Calculated properties

With a mean-field microkinetic model on rev-vdW-DF2 (worse than guessing on published processes), we obtain for thermal ALD of rhodium on Rh(111) with RhH(PF3)4 as the precursor, followed by O2 and then H2 (doses: 10 Pa for 2 s then 100 Pa for 10 s then 100 Pa for 10 s, with 5 s purges) (remark: this model missed its lab check; rests on which adsorbates are assumed to crowd each other; the film may be impure) a lowest temperature of the ALD window (scanned from 50 to 400 °C) of 50 °C and a highest temperature of the ALD window (scanned from 50 to 400 °C) of 50 °C.

With a mean-field microkinetic model on rev-vdW-DF2 (worse than guessing on published processes), we obtain for H2O-based thermal ALD of iridium on Ir(111) from the acetylacetonate precursor Ir(C2H4)2(acac) (doses: 10 Pa for 2 s then 100 Pa for 10 s, with 5 s purges, acac: acetylacetonate) (remark: this model missed its lab check; the model has no sink for the precursor's carbon, so any that stays limits growth; rests on which adsorbates are assumed to crowd each other; the precursor may go on decomposing, so the real window may end far lower; the film may be impure) a lowest temperature of the ALD window (scanned from 50 to 400 °C) of 250 °C.

Calculations on thermal ALD of Mo on Mo(110) from Mo(C6H6)2, then O3, then H2 (doses: 10 Pa for 2 s then 100 Pa for 10 s then 100 Pa for 10 s, with 5 s purges) with a mean-field microkinetic model on RPBE//rev-vdW-DF2 (worse than guessing on published processes) (remark: this model missed its lab check; the model has no sink for the precursor's carbon, so any that stays limits growth; saturation is unsure, as dense layers rebuild the surface; near this end, growth that counts as self-limited may still rise with the dose) yield a lowest temperature of the ALD window (scanned from 50 to 400 °C) of 125 °C.

With a mean-field microkinetic model on r2SCAN+rVV10//rev-vdW-DF2 (worse than guessing on published processes), we obtain for thermal ALD of Ru on Ru(0001) using Ru(chd)(CO)3 and O2 (doses: 10 Pa for 2 s then 100 Pa for 10 s, with 5 s purges, chd: 1,3-cyclohexadiene) (remark: this model missed its lab check; the model has no sink for the precursor's carbon, so any that stays limits growth) a lowest temperature of the ALD window (scanned from 50 to 400 °C) of 125 °C.

With a mean-field microkinetic model on rev-vdW-DF2 (worse than guessing on published processes), we obtain for thermal ALD of TaN on N-terminated ε-TaN(10-11) from TaCl5, then NH3 (doses: 10 Pa for 2 s then 100 Pa for 10 s, with 5 s purges) (remark: this model missed its lab check; the model lacks some of a nitride's states, so a lack of growth may be false; rests on which adsorbates are assumed to crowd each other; by-products leave only because the model's crowding weakens their binding; a dose's limit may be the assumed depth at some temperatures) a lowest temperature of the ALD window (scanned from 50 to 400 °C) of 325 °C and a highest temperature of the ALD window (scanned from 50 to 400 °C) of 400 °C.

Calculations on thermal ALD of RhSi on Si-terminated MnP-type RhSi(011) (axes b < a < c) from RhCl3, then SiH4 (doses: 10 Pa for 2 s then 100 Pa for 10 s, with 5 s purges) with a mean-field microkinetic model on optB88-vdW//rev-vdW-DF2 (worse than guessing on published processes) (remark: this model missed its lab check; growth from the precursor alone may be false; some by-products' volatility is assumed; saturation is unsure, as dense layers rebuild the surface; a dose's limit may be the assumed depth at some temperatures) yield a lowest temperature of the ALD window (scanned from 50 to 400 °C) of 100 °C and a highest temperature of the ALD window (scanned from 50 to 400 °C) of 175 °C.